Calculated properties

gas-phase reaction Sr(iPr-amd)2 + H2O → Sr(OH)(iPr-amd) + HiPr-amd, iPr-amd: N,N'-diisopropylacetamidinato / transition-state theory on ωB97M-V//PBE0-D3(BJ) (remark: not checked against measurements; the saddle lies below the separated products; the reactants first form a complex; the barrier from the reactants' complex may be much higher) / log10 of the effective first-order rate constant in s⁻¹ for 100 Pa of coreactant at 200 °C: 5.8 / log10 of the effective first-order rate constant in s⁻¹ for 100 Pa of coreactant at 300 °C: 6.5
non-crystalline HfO$_2$ with 6.7 F atoms per square nanometre, reaction Hf* + F* + HI(g) → HfI* + HF(g) at a top Hf atom (originally bonded to 5 F and 1 O), surface unit cell of 1.19 nm² / HSE06-D3(BJ)//r²SCAN+rVV10 (remark: not checked against measurements; one patch of a glass that a learned potential made; the surface is metastable, as it has a lower form) / reaction energy of the ligand's uptake: -0.02 eV